Computed values

compound & case & theory & remark & lower limit of the base-10 logarithm of the rate of uptake on Si$_{3}$N$_{4}$ relative to that on SiO$_{2}$ at 150 °C & upper limit of log10 of the uptake rate on Si$_{3}$N$_{4}$ over that on SiO$_{2}$ at 150 °C \\
\hline
a-Si$_{3}$N$_{4}$ (4.3 NH$_{2}$/nm², 4.3 NH/nm²) vs. a-SiO$_{2}$ (4.1 OH/nm²) & initial uptake of bis(acetylacetonato)dicarbonylruthenium with no inhibitor, precursor at 10 Pa & transition-state theory on rev-vdW-DF2//r²SCAN+rVV10 (no better than guessing on published processes) & this method missed its lab check on sticking probabilities; first steps on ideal surfaces, not a film's selectivity; one patch of a glass that a learned potential made; the limits are for a further step that takes 1 s or no time; the slab has a lower form; this approach missed its lab check on selectivity; uptake on Si3N4 may be too low; uptake on SiO2 is rough & -7.1 & -1.2 \\